{"formula": "clean (111) surface of iridium in comparison with amorphous SiO₂ bearing 4.1 OH per square nanometer", "case": "initial uptake of MoOCl4 with no inhibitor, precursor at 10 Pa", "xc": "transition-state theory on r2SCAN+rVV10 (no better than guessing on published processes)", "remark": "this method missed its lab check on sticking probabilities; first steps on ideal surfaces, not a film's selectivity; one patch of a glass that a learned potential made; the slab has a lower form; this approach missed its lab check on selectivity; uptake on Ir(111) may be too high", "log10 of the Ir(111)/SiO₂ uptake rate ratio at 250 °C": 1.2, "log10 of the Ir(111)/SiO₂ uptake rate ratio at 400 °C": 1.8, "log10 of the Ir(111)/SiO₂ uptake rate ratio at 550 °C": 2.3}